DFT results

formula & system & theory & remark & vacuum-aligned VBM at Γ (upper-side vacuum) [eV] & projected weight of the highest-energy valence band state on layer 1 from the bottom [%] & projected weight of the highest-energy valence band state on layer 2 from the bottom [%] & projected weight of the highest-energy valence band state on layer 3 from the bottom [%] & projected weight of the highest-energy valence band state on layer 4 from the bottom [%] & projected weight of the highest-energy valence band state on layer 5 from the bottom [%] \\
\hline
a 5-layer stack of WSe2 in AbA CaC BcB CaC AbA stacking & sites lettered from the bottom, anions in capitals & HSE06 on r2SCAN+rVV10 geometries & not checked against measurements & -5.294 & 8 & 26 & 32 & 26 & 8 \\
a 5-layer stack of MoS2 in AbA BcB CbC BcB CaC stacking & sites lettered from the bottom, anions in capitals & rev-vdW-DF2 with spin-orbit coupling & not checked against measurements & -5.602 & 4 & 20 & 34 & 32 & 10 \\